First-principles data

crystal  space group  case  functional  calculated smallest valence-to-conduction band gap at the same k-point [eV]
Bi3AsTe3(010) slab  P2_1/m, #11  8.6 Å film  DFT (r2SCAN)  0.240